When PN2F5 [#71] is calculated with r2SCAN+D3(BJ), the lowest optical phonon frequency at Γ (imaginary shown as negative) is -395.2 cm-1.

When Zr4TiZn [#123] is calculated with r²SCAN (remark: without LO-TO splitting), the highest Γ-point phonon frequency is 217 cm-1.

We ran r²SCAN on Ti2V2Au [#139] and found that its N(E) within ~0.2 eV of EF is 0.978 states/eV per atom, its polarization-averaged intraband plasma energy is 3.897 eV, its bare in-plane plasma frequency ωp,ab is 4.263 eV, its Drude plasma energy ħω_p along the c axis is 3.034 eV, its mean ρ0 × λ over crystal directions is 10.24 10⁻¹⁶ Ω m² and its in-plane ρ0 × λ (⊥ c) is 8.649 10⁻¹⁶ Ω m².

We ran r²SCAN on MgHgGe2As4 [#82] (ε_[001] = -1.2%, uniaxial) and found that its avg. transverse strain εT is 0.422 %.